Computed values

Compound  Case  Functional  Remark  Breaking Cl-Si bond distance at the TS [angstrom]  Absolute value of the transition-state imaginary frequency, frozen slab [cm-1]  net Bader charge of the adsorbate at the transition state [e]  Change in forward activation energy on including zero-point energy [eV]
the reaction SiCl4* → SiCl3* + Cl* on Si/Ti-terminated Ti5Si3(0001)  -  rev-vdW-DF2  the program warned about an electronic state; the barrier may be too low, as DFT didn't follow the whole path  2.79  22  -1.28  0.00
reaction SiCl4* → SiCl3* + Cl* on Si-terminated MnP-type RhSi(011) (axes b < a < c) precovered with 3.8 CH2CHCH2 per nm²  cell cross-section 1.58 nm^2  rev-vdW-DF2  counts from the reactant's rearranged layer; the top may be too high, as its layer is in a higher form than the reactant's; the barrier may be too low, as DFT didn't follow the whole path  2.85  276  -0.59  -0.06